Computed values

Calculations on defect complex of C_O and H near the interface of amorphous Al2O3 on amorphous In3GaZn2O8 (d_int = 0.3 Å (in a-Al2O3, from interface #1)) with HSE06 (remark: one site in one model; one charge is only metastable; the passivant doesn't stay bonded at the defect; includes a wider rearrangement of the stack; an unsure charge correction; this method missed its lab check) yield a defect level (+5/+4) above E_V of a-In3GaZn2O8 of 4.15 eV.
Calculations on C on O's site with added H near the interface of amorphous HfO2 on amorphous In3GaZn2O8 (2.5 Å into the amorphous In3GaZn2O8 from interface 1) with HISS (remark: one site in one model; one charge is only metastable; the glass itself may hold the carrier; the passivant doesn't stay bonded at the defect; includes a wider rearrangement of the stack; its depth differs with its charge; the same calculation in HSE06 missed its lab check) yield a defect level (+5/+4) above E_V of a-In3GaZn2O8 of 3.21 eV, a defect level (+3/+2) above E_V of a-In3GaZn2O8 of 3.91 eV and a defect level (+3/-1) above E_V of a-In3GaZn2O8 of 3.20 eV.